Computed values

According to DFT-PBE, Al4PAs3 (space group Amm2) has a minimum optical phonon frequency ω_min at the Γ point (imaginary modes negative) of 74.70 cm^-1.